Simulation summary

hexagonal ReGdH₉ (space group P6₃/mmc, #194) by r²SCAN -> ab-plane hole mass 10 m_0, hole mass parallel to the c-axis 1.4 m_0
LaIr2SnAs (space group P4/nmm) by r²SCAN -> G 54.9 GPa, E-modulus 146 GPa, transverse contraction ratio 0.33, ρ_calc 11.6 g/cm^3, hydrostatic bulk modulus 146 GPa, universal anisotropic index 0.09
tetragonal BiPt₄Ba₂Sb₃ (space group P4̄m2, #115) by r²SCAN+rVV10 -> electronic density of states at the Fermi level N(EF) 0.47 per eV per atom
trigonal AcRb₃Sb₂O₆ (space group P3̄m1, #164) by r²SCAN -> formation energy relative to the convex hull 0.0 meV per atom, E_coh 4.45 eV atom⁻¹, ρ_calc 5.12 g/cm^3, formation energy per atom including spin-orbit coupling -2.122 eV atom⁻¹